* bare W(110) vs. amorphous Si3N4, NH2 and NH densities 4.3 and 4.3 nm⁻², initial uptake of MoCl5 after the inhibitor 1-hexyne (100 Pa; a layer with a one-molecule gap in each cell wherever it stays), precursor at 10 Pa: transition-state theory on rev-vdW-DF2//r²SCAN+rVV10 (no better than guessing on published processes) (remark: this method missed its lab check on sticking probabilities; first steps on ideal surfaces, not a film's selectivity; one patch of a glass that a learned potential made; the limits are for a further step that takes 1 s or no time; the slab has a lower form; this approach missed its lab check on selectivity; uptake on Si3N4 may be too high; uptake on W(110) is rough) lower bound on log10 of the ratio of uptake rates, W(110) to Si3N4, at 250 °C -10.0, lower bound on log10 of the ratio of uptake rates, W(110) to Si3N4, at 400 °C -11.3, lower bound on log10 of the ratio of uptake rates, W(110) to Si3N4, at 550 °C -12.5, upper limit of log10 of the uptake rate on W(110) over that on Si3N4 at 250 °C -1.8, upper limit of log10 of the uptake rate on W(110) over that on Si3N4 at 400 °C -2.0, upper limit of log10 of the uptake rate on W(110) over that on Si3N4 at 550 °C -1.5